Crystal, Space group, Case, Theory, Computed band gap E_g [eV]
Zn4TeSSe2, I-4, 1 + 1 superlattice, r2SCAN, 1.80
Ca2In2S5, -, "sheet, two layers, parallel, S over In", rVV10, 0.56